Simulation summary

Re(0001) on LaInO3(010) (orthorhombic perovskite structure)
functional: r²SCAN+rVV10
spacing: 1.99 Å

HfRu(110)/zinc-blende boron nitride (110) interface
functional: r²SCAN+rVV10
remark: this method failed a lab check: work of separation
work of separation: 3.06 J/m²

InGaAs2(110) covered by Ru2Si
functional: r2SCAN meta-GGA
interface energy: 1.04 J/m²

Fm-3m TaN(100) on F-43m TaRuSb(100)
functional: r²SCAN+rVV10 with HSE06 band edges
remark: this method failed a lab check: a barrier's change between two metals on one substrate
electron barrier: 0.583 eV
hole barrier: 0.664 eV

cesium fluoride (100)/cesium oxide (10-14) heterojunction, coincidence cell 2
functional: r²SCAN+rVV10 with HSE06 band edges
valence offset (film less substrate): -3.95 eV
conduction offset (film less substrate): 1.13 eV

tungsten disilicide (001)/cubic zinc sulfide (110) interface
functional: r²SCAN+rVV10
remark: this method failed a lab check: work of separation
work of separation: 1.32 J/m²

NdZn(110)/hafnium oxide (011) [Pbca] interface
functional: r²SCAN+rVV10
shortest distance across: 2.31 Å
interface dipole: 0.393 eV

Pt(001) on GeO2(110) (rutile structure)
functional: r²SCAN+rVV10
spacing: 1.72 Å

P-6m2 MoC(11-20) on P63mc AlN(11-20)
functional: r²SCAN+rVV10
remark: this method failed a lab check: work of separation
work of separation: 2.23 J/m²

PtZr on top of alumina
functional: r2SCAN meta-GGA
remark: a learned potential made the glass
work function of the parted electrode: 3.36 eV
unrelaxed work of separation: 2.88 J/m²

strontium peroxide (001)/gallium arsenide (100) heterojunction
functional: r²SCAN+rVV10 with HSE06 band edges
valence offset (film less substrate): -2.50 eV
conduction offset (film less substrate): 0.898 eV

InxGa1−xAs (x = 0.9375)/AlAs1−xSbx (x = 0.75) heterostructure, coherently strained to (001)-oriented AlAs0.25Sb0.75
functional: HSE06+SOC
electron barrier from the first layer into the second: 1.24 eV
hole barrier from the first layer into the second: -0.0835 eV
calculated first layer's gap: 0.321 eV
calculated second layer's gap: 1.47 eV

CaGe on Si(111)
functional: r2SCAN meta-GGA
interface energy: 0.432 J/m²

P4/nmm BiOCl(001) on R-3m Sr2NI(11-20)
functional: r²SCAN+rVV10 with HSE06 band edges
valence offset (film less substrate): -3.21 eV
conduction offset (film less substrate): -2.65 eV

Hf(CN2)2 (hafnium carbodiimide) (Pbcn)
functional: r2SCAN meta-GGA
net moment: 0.00 μB/atom

indium vanadate (010)/hexagonal molybdenum disulfide (0001) heterojunction
functional: r²SCAN+rVV10 with HSE06 band edges
valence offset (film less substrate): -3.73 eV
conduction offset (film less substrate): -0.528 eV